- SrLa2Ag in P4mm: r2SCAN density of states within about 0.4 eV of the Fermi level 1.163 states/eV per atom
- TaTe2Br2 in C2/m, antimony on the tellurium site (Sb_Te) (4-fold site), 1 out of 16: r2SCAN+D3(BJ) lattice constant a 6.765 Å, lattice constant b 12.38 Å, lattice constant c 7.458 Å, mean distance from the doped site to its 4 nearest neighbours 2.857 Å, change in volume per atom 0.042 %
- KZrTe2 in R3m, (11-20) surface, 8.1 Å film: MS0 work function 3.32 eV
- LiLa2ReO6 in P2_1/c: HSE06 (remark: doubtful: differences from other cells or methods may come from unequal k-meshes, smearings or other settings) largest spin moment on one atom 1.059 μB
- Y2Ge3 in Immm, (001) facet, 4.2 Å thick: PET-OMat-S (machine-learned potential) surface energy 1.44 J/m2
- GeBi2Se4 in R-3m: rVV10 energy of formation -0.34 eV/atom
- Pb2SnSSe2 in Imm2, (100) facet, 8.4 Å thick: HSE06 calculated band gap 1.46 eV
- A15 Mo3Sn in Pm-3n, tantalum on the molybdenum site (Ta_Mo), 1 out of 24: HSEsol density of states within about 0.4 eV of the Fermi level 0.459 states/eV per atom
- AuAg in P-6m2, (11-20) facet, 8.6 Å thick: r2SCAN+rVV10 density of states within about 0.2 eV of the Fermi level 0.331 states/eV per atom
- Sr2Ir3Rh in R-3m, neutral iridium vacancy (V_Ir), 24-atom host supercell, chemical potentials taken from the elemental phases: PET-OMat-S (machine-learned potential) defect formation energy 0.99 eV
- Sc4PdGa3 in Pmm2, neutral scandium vacancy (V_Sc) (next to 3 Ga and 4 Pd), cell size N_atoms = 32: LDA density of states within about 0.4 eV of the Fermi level 0.820 states/eV per atom
- TiNbW2N4 in Pmm2: LDA density of states within about 0.4 eV of the Fermi level 0.321 states/eV per atom
- K2NaCrF6 in Fm-3m, (110) surface, 8.8 Å film: r2SCAN largest spin moment on one atom 2.540 μB
- Ti2GaC MAX phase: r2SCAN density of states within about 0.2 eV of the Fermi level 0.331 states/eV per atom
- Cd18SnSe17 in R3m: HSE06 calculated gap between filled and empty levels 0.000 eV, largest spin moment on one atom 0.517 μB
- RbKSe5 in Cm, neutral selenium vacancy (V_Se) (4-fold site), cell size N_atoms = 28: HSE06 (remark: doubtful: a missing or small moment may come from starting with too little spin, or none) calculated gap between filled and empty levels 0.000 eV